- monoclinic hafnium oxide, Co_Hf defect, net spin moment: 3 μB for charge +2, 2 μB for charge +1, metastable defect configuration for charge +2: DD-r2SCAN (remark: the same atoms are lower as another defect; the spin is unsure; such values missed their lab check) effective phonon energy at charge +2, +2/+1 configuration coordinate 26 meV, E_rel (q = +1, from the q = +2 geometry) 1.34 eV, Huang–Rhys factor in charge state +1, starting from the geometry of charge state +2 41, effective phonon energy at charge +1, +2/+1 configuration coordinate 28 meV, emission bandwidth at 0 K for electron capture by a center of charge +2 0.54 eV